{"compound": "H2 O2 Sr1 (100) surface", "space_group": "Pnma", "method": "r²SCAN+rVV10", "ionization energy [eV]": 5.2}